{"compound": "gas-phase reaction CH3CH2SH + Si(OH)3(Si(OH)3) → SiH(OH)3 + Si(OH)3(SCH2CH3)", "system": "second reactant: a molecular model of an oxygen vacancy, which is an Si-Si bond; surface modeled: silica", "method": "ωB97M-V//ωB97X-D3(BJ)", "remark": "not checked against measurements", "ΔH of reaction at 298 K [kJ/mol]": -83.6, "Gibbs free energy of the products relative to the reactants at 100 °C and 1 bar [kJ/mol]": -84.0, "Gibbs free energy of the products relative to the reactants at 200 °C and 1 bar [kJ/mol]": -84.2, "Gibbs free energy of the products relative to the reactants at 300 °C and 1 bar [kJ/mol]": -84.3, "Gibbs free energy of the products relative to the reactants at 400 °C and 1 bar [kJ/mol]": -84.5}
{"compound": "gas-phase reaction MoO2 → MoO + O", "method": "RPBE//PBE0-D3(BJ)", "remark": "not checked against measurements", "molar reaction enthalpy at 298 K [kJ/mol]": 658.4}
{"compound": "gas-phase conversion of RhCl3 to RhCl2I via protonolysis by HI with release of HCl", "method": "r2SCAN-D4//ωB97X-D3(BJ)", "remark": "the same calculation in ωB97M-V missed its lab check on transition metals' reaction enthalpies; a ground state's spin is unsure", "ΔH of reaction at 298 K [kJ/mol]": -78.6}
{"compound": "PtCl2(CO) + N2H4 → Pt(NH2)2Cl2(CO) (gas phase, oxidative addition)", "method": "CCSD(T)//ωB97X-D3(BJ)", "remark": "the same calculation in ωB97M-V missed its lab check on transition metals' reaction enthalpies", "ΔH of reaction at 298 K [kJ/mol]": -51.8}
{"compound": "gas-phase conversion of NbF5 to NbClF4 via protonolysis by HCl with release of HF", "method": "PBE0-D3(BJ)//ωB97X-D3(BJ)", "remark": "the same calculation in ωB97M-V missed its lab check on transition metals' reaction enthalpies", "ΔH of reaction at 298 K [kJ/mol]": 24.7}
{"compound": "the gas-phase ligand exchange B(CH3)3 + BH3 → BH(CH3)2 + BH2CH3", "method": "r2SCAN-D4//ωB97X-D3(BJ)", "remark": "not checked against measurements", "ΔH of reaction at 298 K [kJ/mol]": -5.7}
{"compound": "gas-phase reaction Mo(OiPr)6 → MoH(OiPr)5 + Me2CO", "method": "PBE0-D3(BJ)", "remark": "not checked against measurements", "enthalpy change of the reaction at 298 K [kJ/mol]": 128.6, "entropy change of the reaction at 298 K and 1 bar [J/(mol K)]": 200}
{"compound": "gas-phase reaction SeH(NHMe) → SeH2 + HN=CH2", "method": "ωB97M-V//PBE0-D3(BJ)", "remark": "not checked against measurements", "enthalpy change of the reaction at 298 K [kJ/mol]": 26.5, "ΔG_r at 298 K and 1 bar [kJ/mol]": -18, "ΔG_r at 500 K and 1 bar [kJ/mol]": -47, "ΔG_r at 700 K and 1 bar [kJ/mol]": -77}
{"compound": "gas-phase reaction Al(Me-amd)I2 → Al(CH3)I2 + CH3NCNCH3", "system": "Me-amd: N,N'-dimethylacetamidinate", "method": "ωB97M-V//PBE0-D3(BJ)", "remark": "not checked against measurements", "molar reaction enthalpy at 298 K [kJ/mol]": 282.9}
{"compound": "the gas-phase reaction WCl5 + cyclo[OSiH2OSiH2] → W(OSiH2OSiH2Cl)Cl4", "system": "second reactant: a molecular model of a siloxane ring of two Si; surface modeled: silica", "method": "r2SCAN-D4//ωB97X-D3(BJ)", "remark": "not checked against measurements; strong spin-orbit coupling is left out", "ΔH of reaction at 298 K [kJ/mol]": -156.9}
{"compound": "gas-phase reaction Al(CH3)3 + Si(OH)(NH2)3 → Al(OSi(NH2)3)(CH3)2 + CH4", "system": "second reactant: a molecular model of a silanol on nitride; surface modeled: silicon nitride", "method": "ωB97M-V//ωB97X-D3(BJ)", "remark": "not checked against measurements; the new group bends back onto the metal, which a surface may not allow", "ΔH of reaction at 298 K [kJ/mol]": -207.7, "Gibbs free energy of the products relative to the reactants at 100 °C and 1 bar [kJ/mol]": -187.4, "Gibbs free energy of the products relative to the reactants at 200 °C and 1 bar [kJ/mol]": -181.9, "Gibbs free energy of the products relative to the reactants at 300 °C and 1 bar [kJ/mol]": -176.1, "Gibbs free energy of the products relative to the reactants at 400 °C and 1 bar [kJ/mol]": -170.3}
{"compound": "CH3OH oxidative addition at the iridium center of Ir(acac)(CO) yielding IrH(CH3O)(acac)(CO) in the gas phase", "system": "acac: acetylacetonate", "method": "PW6B95-D3(BJ)//ωB97X-D3(BJ)", "remark": "the same calculation in ωB97M-V missed its lab check on transition metals' reaction enthalpies", "ΔH of reaction at 298 K [kJ/mol]": -112.5}